Computed values

With r²SCAN, we obtain for wolframite-type InVO4 (space group P2/c) (at 3 GPa) a lowest optical phonon at the zone centre (negative if imaginary) of 86.31 cm⁻¹, a mean electronic relative permittivity of 6.127 and a long-wavelength refractive index (mean over directions) of 2.475.

With PET-OMAD-S (machine-learned potential), we obtain for SrPdCuGe2 (space group I-4m2) a lowest optical phonon at the zone centre (negative if imaginary) of 53.07 cm⁻¹.

Calculations on SnCdSeTe (space group Pm, #6) (constrained to the SnGeSeTe lattice) with r²SCAN yield a lowest optical phonon at the zone centre (negative if imaginary) of 37.17 cm⁻¹.

With PET-OMat-S (machine-learned potential), we obtain for BaRhCoSb2 (space group I-4m2, #119) a lowest optical phonon at the zone centre (negative if imaginary) of 50.93 cm⁻¹.

Calculations on Cr2CoAl3 (space group P4/mmm, #123) with r²SCAN (remark: not the ground state) yield a lowest optical phonon at the zone centre (negative if imaginary) of 167.3 cm⁻¹.

With PET-OMat-S+D3(BJ) (machine-learned potential), we obtain for BeMgSn2Sb4 (space group I-42m, #121) a lowest optical phonon at the zone centre (negative if imaginary) of 48.15 cm⁻¹.

With HSE06, we obtain for BaMn2P2 (space group P-3m1, #164) (remark: doubtful: it relaxed to a cell whose proportions differ from the given one's by over 8%) a lowest optical phonon at the zone centre (negative if imaginary) of 91.87 cm⁻¹.

With PBEsol, we obtain for SnGe4Se4Te (space group R3m) (+1.5% biaxial strain in the (0001) plane, other dimensions held) a lowest optical phonon at the zone centre (negative if imaginary) of 31.29 cm⁻¹.

With PBEsol, we obtain for Mg3ZnTe4 (space group P-43m, #215) a lowest optical phonon at the zone centre (negative if imaginary) of 50.56 cm⁻¹, a mean electronic relative permittivity of 6.340, a long-wavelength refractive index (mean over directions) of 2.518 and a birefringence (extraordinary less ordinary index) of 0.000.

With r²SCAN, we obtain for B4N2PAs (space group R3m, #160) (uniaxially strained by +2.4% along [11-20]) a lowest optical phonon at the zone centre (negative if imaginary) of 158.6 cm⁻¹.

With PET-OMat-S (machine-learned potential), we obtain for InAl3P2Sb2 (space group Cm) (on the lattice of GaAl3P2Sb2) a lowest optical phonon at the zone centre (negative if imaginary) of 45.33 cm⁻¹.

With PBEsol, we obtain for Cu3Au-type TiIr3 (+1% (001) biaxial strain) a lowest optical phonon at the zone centre (negative if imaginary) of 129.0 cm⁻¹.

With PBEsol, we obtain for stannite Ag2ZnSnS4 a lowest optical phonon at the zone centre (negative if imaginary) of 44.37 cm⁻¹, a mean lattice thermal conductivity at 300 K of 1.861 W/(m K), a lattice thermal conductivity across the c axis at 300 K of 2.079 W/(m K), a lattice thermal conductivity along the c axis at 300 K of 1.424 W/(m K) and a mean lattice thermal conductivity at 300 K with a single isotope of each element of 1.877 W/(m K).

With WC, we obtain for LaAgOS (space group Cmme) a lowest optical phonon at the zone centre (negative if imaginary) of -30.18 cm⁻¹.

Calculations on MgIn2HfO6 (space group R3) (-3% uniaxial strain along [11-20]) with SevenNet-l3i5 (machine-learned potential) yield a lowest optical phonon at the zone centre (negative if imaginary) of 115.5 cm⁻¹.

With MACE-MPA-0+D3(BJ) (machine-learned potential), we obtain for CdAlAsS (space group R3m) a lowest optical phonon at the zone centre (negative if imaginary) of 54.85 cm⁻¹.

Calculations on Mo5GeSi4 (space group P4/mmm, #123) with PET-MAD-S 1.6 (machine-learned potential) yield a lowest optical phonon at the zone centre (negative if imaginary) of 78.88 cm⁻¹.

Calculations on TiTa2C2 (space group Immm, #71) with PBEsol yield a lowest optical phonon at the zone centre (negative if imaginary) of 156.8 cm⁻¹.

Calculations on HfZrN2 (space group P4/mmm, #123) with PET-OMat-S (machine-learned potential) yield a lowest optical phonon at the zone centre (negative if imaginary) of 169.4 cm⁻¹.

With PET-OMat-S (machine-learned potential), we obtain for Zr4SiSn (space group I422, #97) a lowest optical phonon at the zone centre (negative if imaginary) of 100.6 cm⁻¹.

Calculations on Al2CO (space group R-3m, #166) (12 GPa) with r²SCAN yield a lowest optical phonon at the zone centre (negative if imaginary) of 159.4 cm⁻¹, a mean lattice thermal conductivity at 300 K of 27.96 W/(m K), a lattice thermal conductivity across the c axis at 300 K of 29.52 W/(m K) and a mean lattice thermal conductivity at 300 K with a single isotope of each element of 28.00 W/(m K).

With PBEsol, we obtain for CoB (space group Cmcm, #63) ([010]–[100] shear strain: +2.25%) a lowest optical phonon at the zone centre (negative if imaginary) of 202.8 cm⁻¹.

Calculations on MgAg2Al2 (space group C2/m, #12) (4.5 GPa) with PET-OMat-S (machine-learned potential) yield a lowest optical phonon at the zone centre (negative if imaginary) of 63.72 cm⁻¹.

With MACE-MPA-0 (machine-learned potential), we obtain for Ce3CrN (space group Pm-3m, #221) (constrained to the Ce3AlN lattice) a lowest optical phonon at the zone centre (negative if imaginary) of 58.74 cm⁻¹.

With r²SCAN, we obtain for AlSbO4 (space group P2/c, #13) a lowest optical phonon at the zone centre (negative if imaginary) of 181.6 cm⁻¹, a mean electronic relative permittivity of 3.752 and a long-wavelength refractive index (mean over directions) of 1.937.

With PBEsol, we obtain for Cd3ZnTe4 (space group Amm2, #38) (uniaxially strained by -3% along [100]) a lowest optical phonon at the zone centre (negative if imaginary) of 25.85 cm⁻¹.

Calculations on Cs2Al2As2S (space group C2/m) (at 8 GPa) with PBEsol yield a lowest optical phonon at the zone centre (negative if imaginary) of 60.07 cm⁻¹.

With PET-OMat-S (machine-learned potential), we obtain for HfCu2 (space group P6/mmm) (+1.5% biaxial strain in the (0001) plane) a lowest optical phonon at the zone centre (negative if imaginary) of 106.6 cm⁻¹.

With PBEsol, we obtain for Mg5HgO6 (space group P2/m, #10) a lowest optical phonon at the zone centre (negative if imaginary) of 82.82 cm⁻¹, a mean electronic relative permittivity of 4.097, a mean lattice thermal conductivity at 300 K of 4.697 W/(m K), a mean lattice thermal conductivity at 300 K with a single isotope of each element of 4.761 W/(m K) and a long-wavelength refractive index (mean over directions) of 2.024.

With HSE06, we obtain for Ni2Zn2Ge (space group P-3m1, #164) a lowest optical phonon at the zone centre (negative if imaginary) of 124.7 cm⁻¹.

With HSE06, we obtain for CaLaRhPt (space group Amm2, #38) a lowest optical phonon at the zone centre (negative if imaginary) of 65.79 cm⁻¹.

Calculations on LuGaSe2 (space group R-3m) with WC yield a lowest optical phonon at the zone centre (negative if imaginary) of 63.76 cm⁻¹.